Computed values

Formula  Symmetry  Case  Theory  Result
ordered Hf0.5Zr0.5O2  Cmmm  Zr-site In (In_Zr)  r²SCAN  distance from the In atom to its nearest neighbour, O (charge +1) 2.08 Å; displacement of the In atom from the lattice site (charge +1) 0.19 Å
h-BN  P63/mmc  pair made of N-site C and N-site O (C_N–O_N), at the measured lattice, charge +1, spin 1/2, about Cs symmetry, nucleus: N with 3 B at 1.43 to 1.46 Å, 2.53 Å from the atom with the most spin  r2SCAN on HSE06 geometries  quadrupole coupling eQVzz/h of ¹⁴N -0.44 MHz; net spin on the atom (in its Voronoi cell) 0.030 electrons